DFT results

wurtzite AlN (P63mc), Zr on Al's site, charge 0, spin 1/2, about Cs symmetry, nucleus: Al with 4 N at 1.85 to 1.90 Å, 3.25 Å from the atom with the most spin, mean of 2 alike / PBEsol on HSE06 geometries (remark: the isotropic part lacks core polarization) / isotropic ²⁷Al HFCC 6.28 MHz / ²⁷Al anisotropic hyperfine constant b (A∥ = a + 2b) 0.83 MHz
θ-alumina (C2/m), Si_Al–Si_Al, charge +1, spin 1/2, on the Al site with 4 O at a mean 1.77 Å and the Al site with 4 O at a mean 1.77 Å, about Cs symmetry, nucleus: Al with 6 O at 1.86 to 2.06 Å, 3.43 Å from the atom with the most spin, mean of 2 alike / DD-PBE0 on HSE06 geometries (remark: this charge is never the stable one; the isotropic part lacks core polarization) / isotropic ²⁷Al HFCC 17.6 MHz / ²⁷Al anisotropic hyperfine constant b (A∥ = a + 2b) 1.29 MHz
wurtzite GaN (P63mc), Al on Ga's site next to Ca on Ga's site, charge 0, spin 1/2, about C1 symmetry, nucleus: Al with 4 N at 1.84 to 1.91 Å, part of the defect, 5.34 Å from the atom with the most spin / DD-PBE0 on HSE06 geometries (remark: the isotropic part lacks core polarization) / isotropic ²⁷Al HFCC -0.47 MHz / ²⁷Al anisotropic hyperfine constant b (A∥ = a + 2b) 0.14 MHz
disilicon dinitride oxide (Si2N2O) (Cmc2_1), P_Si–Al_Si, charge +1, spin 1/2, about C1 symmetry, nucleus: Al with 1 O at 1.74 Å and 3 N at 1.79 to 1.92 Å, part of the defect, 1.92 Å from the atom with the most spin / DD-PBE0 on HSE06 geometries (remark: the isotropic part lacks core polarization) / isotropic ²⁷Al HFCC -23.5 MHz / ²⁷Al anisotropic hyperfine constant b (A∥ = a + 2b) 0.70 MHz